Simulation summary

La6IrZn5 in Cmmm / r2SCAN / interband part of Im ε(ω) at a photon energy of 3 eV 9.2 / interband part of Im ε(ω) at a photon energy of 5 eV 7.5
Sr3LaMg4 in P4/mmm / r2SCAN / interband part of Im ε(ω) at a photon energy of 3 eV 6.6 / interband part of Im ε(ω) at a photon energy of 5 eV 2.2
Rh2IrGa4 in Cmmm / r2SCAN / interband part of Im ε(ω) at a photon energy of 3 eV 10 / interband part of Im ε(ω) at a photon energy of 5 eV 7.1
SrPt2Ge2 in P4/nmm / r2SCAN / interband part of Im ε(ω) at a photon energy of 3 eV 6.5 / interband part of Im ε(ω) at a photon energy of 5 eV 5.9
AuTi4S8 in F-43m / r2SCAN / interband part of Im ε(ω) at a photon energy of 0.5 eV 4.9 / interband part of Im ε(ω) at a photon energy of 0.75 eV 9.1 / interband part of Im ε(ω) at a photon energy of 1 eV 10 / interband part of Im ε(ω) at a photon energy of 1.25 eV 12 / interband part of Im ε(ω) at a photon energy of 1.5 eV 12 / interband part of Im ε(ω) at a photon energy of 2 eV 9.6
DyRhZn in Pnma / r2SCAN / interband part of Im ε(ω) at a photon energy of 0.5 eV 71 / interband part of Im ε(ω) at a photon energy of 0.75 eV 40 / interband part of Im ε(ω) at a photon energy of 1 eV 36 / interband part of Im ε(ω) at a photon energy of 1.25 eV 28 / interband part of Im ε(ω) at a photon energy of 1.5 eV 24 / interband part of Im ε(ω) at a photon energy of 2 eV 22
ScTiFe2 in P4/mmm / r2SCAN / interband part of Im ε(ω) at a photon energy of 0.5 eV 38 / interband part of Im ε(ω) at a photon energy of 0.75 eV 27 / interband part of Im ε(ω) at a photon energy of 1 eV 21 / interband part of Im ε(ω) at a photon energy of 1.25 eV 18 / interband part of Im ε(ω) at a photon energy of 1.5 eV 19 / interband part of Im ε(ω) at a photon energy of 2 eV 17
HfTiNbRh in P4mm / r2SCAN / interband part of Im ε(ω) at a photon energy of 0.5 eV 88 / interband part of Im ε(ω) at a photon energy of 0.75 eV 63 / interband part of Im ε(ω) at a photon energy of 1 eV 59 / interband part of Im ε(ω) at a photon energy of 1.25 eV 41 / interband part of Im ε(ω) at a photon energy of 1.5 eV 27 / interband part of Im ε(ω) at a photon energy of 2 eV 19
TcRh6Sn in P4/mmm / r2SCAN / interband part of Im ε(ω) at a photon energy of 0.5 eV 82 / interband part of Im ε(ω) at a photon energy of 0.75 eV 77 / interband part of Im ε(ω) at a photon energy of 1 eV 80 / interband part of Im ε(ω) at a photon energy of 1.25 eV 72 / interband part of Im ε(ω) at a photon energy of 1.5 eV 70 / interband part of Im ε(ω) at a photon energy of 2 eV 43
BaIn2Sn in P2_1/m / r2SCAN / interband part of Im ε(ω) at a photon energy of 3 eV 15 / interband part of Im ε(ω) at a photon energy of 5 eV 4.7
HfNbCAs in P-6m2 / r2SCAN / interband part of Im ε(ω) at a photon energy of 3 eV 15 / interband part of Im ε(ω) at a photon energy of 5 eV 10
LaMg5 in P6/mmm / r2SCAN / interband part of Im ε(ω) at a photon energy of 0.5 eV 77 / interband part of Im ε(ω) at a photon energy of 0.75 eV 54 / interband part of Im ε(ω) at a photon energy of 1 eV 39 / interband part of Im ε(ω) at a photon energy of 1.25 eV 37 / interband part of Im ε(ω) at a photon energy of 1.5 eV 34 / interband part of Im ε(ω) at a photon energy of 2 eV 17
YAgSn in P6_3mc / r2SCAN / interband part of Im ε(ω) at a photon energy of 0.5 eV 3.3 / interband part of Im ε(ω) at a photon energy of 0.75 eV 6.4 / interband part of Im ε(ω) at a photon energy of 1 eV 17 / interband part of Im ε(ω) at a photon energy of 1.25 eV 14 / interband part of Im ε(ω) at a photon energy of 1.5 eV 14 / interband part of Im ε(ω) at a photon energy of 2 eV 34
Ca2Pd4GaAl3 in P-4m2 / r2SCAN / interband part of Im ε(ω) at a photon energy of 3 eV 3.6 / interband part of Im ε(ω) at a photon energy of 5 eV 4.9
Pd8GeTe2 in C2/m / r2SCAN / interband part of Im ε(ω) at a photon energy of 0.5 eV 80 / interband part of Im ε(ω) at a photon energy of 0.75 eV 43 / interband part of Im ε(ω) at a photon energy of 1 eV 31 / interband part of Im ε(ω) at a photon energy of 1.25 eV 24 / interband part of Im ε(ω) at a photon energy of 1.5 eV 22 / interband part of Im ε(ω) at a photon energy of 2 eV 18
BaSn3Ge in Cm / r2SCAN / interband part of Im ε(ω) at a photon energy of 0.5 eV 79 / interband part of Im ε(ω) at a photon energy of 0.75 eV 69 / interband part of Im ε(ω) at a photon energy of 1 eV 39 / interband part of Im ε(ω) at a photon energy of 1.25 eV 36 / interband part of Im ε(ω) at a photon energy of 1.5 eV 24 / interband part of Im ε(ω) at a photon energy of 2 eV 22